AlBN2 [P3m1, no. 156] by AM05 -> electron effective mass 0.49 m_e